## HfTi3AlN3 (P-3m1)
LDA results
enthalpy of formation: -1.8 eV atom⁻¹

## Ba2HgB2O6 (R-3m), at 7.5 GPa
PBE0@PBE results
calculated energy gap: 4.2 eV

## YBiGaN3 (P3m1)
GW (G₀W₀@PBE) results
calculated energy gap: 0.7 eV

## Cu1 Ga1 I4 (I4̄, No. 82), biaxial ε_∥ = +2.25%, (001) plane
PBEsol results
strain perpendicular to the (001) plane: -1.910 %